DFT results

compound  case  method  remark  thermodynamically stable charge state for EF at the Al0.25Ga0.75N valence band maximum [e]  q(EF = E_CBM), Al0.25Ga0.75N [e]
•N≡Ga3 dangling bond with an added F, near the interface of SiO2 on polar-face Al0.25Ga0.75N  1.1 Å inside Al0.25Ga0.75N from interface 2, SiO2/Al0.25Ga0.75N on the (000-1) N face  TASK  one site in one model; shallow levels aren't counted; a lower structure may be missing; the passivant doesn't stay bonded at the defect; the defect moves or rebonds away from this site; the carrier is trapped on other atoms nearby  1  -2
Ga_Si near the Si3N4/Al0.25Ga0.75N polar-face interfaces  0.8 Å into the amorphous Si3N4 from interface 2, the N face, (000-1), of Al0.25Ga0.75N against Si3N4, at a site bonded to 4 N  HISS  one site in one model; shallow levels aren't counted  0.00  -1